Calculated properties

An ordered monolayer of the alkyne C6H10 (R-C≡CH → RCC* + ½ H2, R = butyl) on unmodified platinum (111) (molecules packed at 4.28 per nm², 2 to a cell) was studied in BEEF-vdW on rev-vdW-DF2 geometries (remark: not checked against measurements), where its substrate workfunction (WF) before SAM deposition equals 5.92 eV. Within optB88-vdW on rev-vdW-DF2 geometries, an ordered monolayer of the phosphonic acid C4H11O3P (R-PO(OH)2 → RPO3H* + ½ H2, R = butyl) on unmodified rhodium (111) (molecules packed at 3.22 per nm², 1 to a cell) (remark: not checked against measurements; noisy by about 0.05 eV) is found to have a substrate workfunction (WF) before SAM deposition of 5.46 eV. Within optB88-vdW on rev-vdW-DF2 geometries, an ordered monolayer of the thiol C12H26S (R-SH → RS* + ½ H2, R = dodecyl) on unmodified cobalt (0001) (molecules packed at 4.76 per nm², 1 to a cell) (remark: not checked against measurements; noisy by about 0.05 eV) is found to have a substrate workfunction (WF) before SAM deposition of 5.24 eV. Within rev-vdW-DF2, an ordered monolayer of the phosphonic acid C12H27O3P (R-PO(OH)2 → RPO3H* + ½ H2, R = dodecyl) on bare Ti(0001) (3.85 molecules per nm², 2 per cell) (remark: not checked against measurements; r2SCAN+rVV10's magnetism here may be an artefact) is found to have a substrate workfunction (WF) before SAM deposition of 4.57 eV. An ordered monolayer of the sulfonic acid C8H18O3S (R-SO3H → RSO3* + ½ H2, R = octyl) on unmodified silver (111) (molecules packed at 3.97 per nm², 2 to a cell) was studied in optB88-vdW on rev-vdW-DF2 geometries (remark: not checked against measurements; noisy by about 0.05 eV), where its substrate workfunction (WF) before SAM deposition equals 4.81 eV. Within optB88-vdW on rev-vdW-DF2 geometries, an ordered monolayer of the amine C10H6F17N (R-NH2 → RNH2*, R = 1H,1H,2H,2H-perfluorodecyl) on uncoated TiN(100) substrate (molecules packed at 3.74 per nm², 2 to a cell) (remark: not checked against measurements; noisy by about 0.05 eV) is found to have a substrate workfunction (WF) before SAM deposition of 3.19 eV. An ordered monolayer of the phosphonic acid C2H7O3P (R-PO(OH)2 → RPO3H* + ½ H2, R = ethyl) on unmodified aluminum (111) (molecules packed at 4.15 per nm², 2 to a cell) was studied in BEEF-vdW on rev-vdW-DF2 geometries (remark: not checked against measurements), where its substrate workfunction (WF) before SAM deposition equals 4.27 eV. An ordered monolayer of the thiol C6H6S (R-SH → RS* + ½ H2, R = phenyl) on unmodified copper (110) (molecules packed at 3.72 per nm², 1 to a cell) was studied in BEEF-vdW on rev-vdW-DF2 geometries (remark: not checked against measurements), where its substrate workfunction (WF) before SAM deposition equals 4.66 eV.